formula & symmetry & case & functional & remark & result \\
\hline
CsBiSb & C2/m & - & HSE06 & - & computed minimum direct energy gap 0.62 eV \\
rhombohedral La3Cu3BiSb3 & R3c & temperature: 900, bands: hse06, carriers: holes, doping: 19 & r2SCAN's bands fitted to HSE06's (with spin-orbit coupling) & - & band-gap energy of the bands employed, from HSE06 with spin-orbit coupling (SOC) 0.33 eV \\
tetragonal BeCN2 & I-42d & - & r2SCAN+rVV10 & - & total IR intensity per unit volume between 1800 and 2500 cm⁻¹ 66.86 km/mol per Å³ \\
rhombohedral ordered Zr0.5Ti0.5N & R-3m & - & r2SCAN+rVV10 & - & incompressibility 275 GPa \\
Li2PtO3 & Fddd & (010) surface & r2SCAN & - & ionisation energy 5.13 eV \\
monoclinic Sr2PbSnO6 & P21/c & - & HSE06 & - & magnetization M 0.00 Bohr magnetons per atom \\
ThTiO4 & I41/a & - & r2SCAN & - & D_calc 7.27 g/cc; energy above the convex hull of competing phases 17 meV atom⁻¹; E_coh 7.39 eV atom⁻¹ \\
tetragonal ordered BiOI0.5Cl0.5 & P4/nmm & - & r2SCAN+rVV10 & - & magnetization M 0.00 Bohr magnetons per atom \\
tetragonal AgIn5 & P4/mmm & (001)-oriented surface & r2SCAN & - & surface energy 0.35 J/m^2 \\
orthorhombic CaNiGa2 & Cmcm & - & r2SCAN+rVV10, from the optical spectrum & - & conduction-electron plasma energy 5.05 eV \\
monoclinic NaLaZn2O4 & P21/c & - & r2SCAN & - & D_calc 5.80 g/cc; energy above the convex hull of competing phases 32 meV atom⁻¹; E_coh 4.65 eV atom⁻¹ \\
orthorhombic RaPrCuS3 & Pnma & - & r2SCAN+rVV10 & - & incompressibility 67 GPa \\
orthorhombic AlTeBr & Pbca & - & HSE06+D3 & - & V/N 31.2 Å³/atom \\
tetragonal AcRhC2 & P41 & - & r2SCAN & - & incompressibility 139 GPa \\
triclinic Mg2TiTaO6 & P1 & - & r2SCAN+U & the magnetic order is undecided & largest atomic magnetic moment 0.69 μ_B; net magnetization 0.11 T \\
orthorhombic KI & Cmcm & - & r2SCAN & - & magnetization M 0.00 Bohr magnetons per atom \\
orthorhombic Cs2TlAs3P4 & Pnma & - & DD-r2SCANH with spin-orbit coupling & - & computed electronic band gap 2.12 eV \\
cubic CsCuSeS3 & P213 & - & r2SCAN+rVV10 & - & V/N 29.5 Å³/atom \\
tetragonal K2ZnGeS4 & I-42m & temperature: 300 & HSE06 & - & lattice thermal conductivity along the c axis at 300 K (BTE, HSE06) 4.00 W m⁻¹ K⁻¹ \\
tetragonal Ba3WO6 & I4/m & - & r2SCAN+U & - & magnetization M 0.00 Bohr magnetons per atom \\
rhombohedral NaBa3RuS6 & R-3c & - & r2SCAN & - & magnetization M 0.00 Bohr magnetons per atom \\
cubic Sr2AlIrO6 & Fm-3m & - & r2SCAN & - & formation energy -2.47 eV atom⁻¹ \\
hexagonal Hg3Zn4Se7 & P63 & temperature: 900, bands: hse06, carriers: electrons, doping: 19 & strained cells' levels (r2SCAN, without spin-orbit coupling) & - & conduction-band deformation potential 5.3 eV \\
monoclinic CsAmO4 & P21/c & - & HSE06 & - & computed minimum direct energy gap 1.20 eV \\